Computed values

According to r²SCAN, Sr$_3$Ta$_4$O$_{12}$ (Im-3, cubic) has an interband ε2 (0.5 eV) of 5.6, an interband ε2 (0.75 eV) of 1.5, an interband ε2 (1 eV) of 0.46, an interband ε2 (1.25 eV) of 0.18, an interband ε2 (1.5 eV) of 0.09 and an interband ε2 (2 eV) of 0.03.

At the r²SCAN level, K$_2$Os(OH)$_6$ (P-1, triclinic) shows a nearest neighbours (O–H) of 0.98 Å, a nearest neighbours (Os–O) of 2.00 Å and a nearest neighbours (K–O) of 2.67 Å.

According to r²SCAN+rVV10 shifted to the HSE06 gap, Ag$_2$ScAlTe$_4$ (I-4, tetragonal) has a calculated onset above band gap of 0.35 eV, an onset of direct absorption at 10 per μm of 2.62 eV, a direct absorption at 589 nm of 0.00 per μm and an efficiency of an ideal solar cell 0.5 μm thick by direct absorption of 10.3 %.

At the r²SCAN level, Ca2Ni3PtSn4 (P-4m2) shows a permittivity at 633 nm (ε1) of -6.9 and a permittivity at 633 nm (ε2) of 11.

At the HSE level, Li$_2$CdSiO$_4$ (Pmn2$_1$, orthorhombic) shows a calculated band gap of 4.58 eV.

At the r²SCAN+U level, SrLa$_2$Co$_3$O$_9$ (C2/c, monoclinic) shows a calculated band gap of 0.00 eV.

According to r²SCAN, FeOTe (Cmmm, orthorhombic) has a mean spins with what they induce (Fe) of 4.16 μB.

At the r²SCAN level, RbTc$_2$F$_{11}$ (Ibam, orthorhombic) shows an energy of formation of -2.46 eV per atom.

At the r²SCAN level, MnNi$_2$ZnN (P4/mmm, tetragonal) shows a volume of 11.0 Å³ per atom.

At the r²SCAN level, BiSbO3 (C2/c) shows a mean electron mass of 1.10 electron masses.

At the r²SCAN+rVV10 level, K$_2$GeOS$_2$ (C2/m, monoclinic) shows a mean Bader charge (K) of 0.83 e, a mean Bader charge (Ge) of 1.83 e, a mean Bader charge (O) of -1.31 e and a mean Bader charge (S) of -1.09 e.

According to r²SCAN, Cs$_2$SbF$_8$ (C2/m, monoclinic) has a net spin moment (with spin-orbit coupling) of 1.00 μB per formula unit.

According to r²SCAN, LiSr$_2$ScSi$_2$ (Ibam, orthorhombic) has a mean Bader basin volume (Li) of 3.9 Å³, a mean Bader basin volume (Sr) of 22.4 Å³, a mean Bader basin volume (Sc) of 13.0 Å³ and a mean Bader basin volume (Si) of 47.5 Å³.

According to r²SCAN, Cu$_2$SiS$_3$ (Fdd2, orthorhombic) has a nearest neighbours (Si–S) of 2.09 Å and a nearest neighbours (Cu–S) of 2.27 Å.

According to r²SCAN, Hf6FeSn2 (P-62m) has an electrons per atom (filled shells, Sn 5p) of 3.0 and a band centre from the Fermi level (filled shells, Sn 5p) of -3.08 eV.

According to r²SCAN, PbIr2O6 (P-31m) has a colour CIELAB (L*) of 48, a colour CIELAB (a*) of 1, a colour CIELAB (b*) of 4 and a colour CIELAB (C*) of 4.

According to r²SCAN, PdS (P4$_2$/mmc, tetragonal) has a nearest neighbours (Pd–S) of 2.33 Å.

According to r²SCAN+U, Co2(TeO3)F2 (Pnma) has a hole mass (along b) of 3.9 m_e, a hole mass (along a) of 9.7 m_e and a hole mass (along c) of 12 m_e.

At the r²SCAN level, Mg$_6$Rh$_5$Ag (Cmmm, orthorhombic) shows a shear modulus of 59.6 GPa, a Young's modulus of 153 GPa, a Poisson ratio of 0.28, a density of 7.02 g/cm³, a hydrostatic bulk modulus of 117 GPa and a universal anisotropy index of 0.34.

At the r²SCAN+rVV10 level, alpha-Rb2Te (Pnma) shows an elastic constant (C44) of 4.8 GPa, an elastic constant (C55) of 7.1 GPa and an elastic constant (C66) of 7.4 GPa.

According to r²SCAN+rVV10, Ca$_{12}$P$_5$N$_2$ (C2/m, monoclinic) has an electrons per atom (filled shells, P 3p) of 4.9, a band centre from the Fermi level (filled shells, P 3p) of -2.71 eV, an electrons per atom (filled shells, N 2p) of 4.9 and a band centre from the Fermi level (filled shells, N 2p) of -2.65 eV.

At the r²SCAN level, TaWMn$_4$ (F-43m, cubic) shows a net moment of 0.00 μB per atom.

According to r²SCAN, ZnTi$_2$Se$_4$ (Fd-3m, cubic) has an energy of formation of -1.18 eV per atom.

At the r²SCAN+rVV10 level, LiTl3Cl6 (P21/c) shows a volume of 25.6 Å³ per atom.

According to r²SCAN, orthorhombic Ag$_2$CrO$_4$ has an energy above hull of 0.0 meV/atom, a cohesive energy of 4.11 eV/atom and a density of 5.74 g/cm³. As measured, Ag2CrO4 (Pnma) has a density of 5.625 g/cm³ (298 K).

At the r²SCAN+rVV10 level, tetragonal BiOBr shows a quadrupole coupling size (O) of 0.381 MHz, a highest NQR line (O) of 0.114 MHz, a field gradient Vzz (Br) of -5.20 ×10²¹ V/m², a field gradient's asymmetry (Br) of 0.00, a quadrupole coupling size (Br) of 38.8 MHz and a highest NQR line (Br) of 19.4 MHz.

At the r²SCAN+rVV10 level, CH$_3$I (Pnma, orthorhombic) shows a hole mass (along c) of 1.9 m_e, a hole mass (along a) of 2.2 m_e and a hole mass (along b) of 2.3 m_e.

According to r²SCAN, ZrRu$_3$Ga$_2$ (P4/mmm, tetragonal) has an electrons per atom (filled shells, Zr 4d) of 2.9, a band centre from the Fermi level (filled shells, Zr 4d) of -2.65 eV, an electrons per atom (filled shells, Ru 4d) of 7.4, a band centre from the Fermi level (filled shells, Ru 4d) of -2.10 eV, an electrons per atom (filled shells, Ga 4s) of 1.0 and a band centre from the Fermi level (filled shells, Ga 4s) of -7.25 eV.

According to r²SCAN, Rb$_2$BiCu$_3$F$_{12}$ (R-3m, rhombohedral) has a magnetisation of 0.17 T and a spin polarisation at Fermi level of -100 %.

According to HSE, Sr$_2$AgIrO$_6$ (P-1, triclinic) has a calculated band gap of 1.40 eV.

According to r²SCAN, Zr2In5 (P4/mbm) has a plasma frequency of 3.11 eV, a rms Fermi velocity of 4.14 ×10⁵ m/s, a resistivity times mean free path of 22.6 ×10⁻¹⁶ Ω m², a lowest plasma frequency of 1.90 eV, a highest plasma frequency of 4.66 eV and a resistivity times mean free path along best axis of 10.3 ×10⁻¹⁶ Ω m².

According to r²SCAN, Er$_2$Mo$_3$O$_{10}$(SeO$_3$)$_2$·H$_2$O (P2$_1$/m, monoclinic) has a nearest neighbours (H–O) of 0.98 Å, a nearest neighbours (Se–O) of 1.68 Å, a nearest neighbours (Mo–O) of 1.73 Å and a nearest neighbours (Er–O) of 2.14 Å.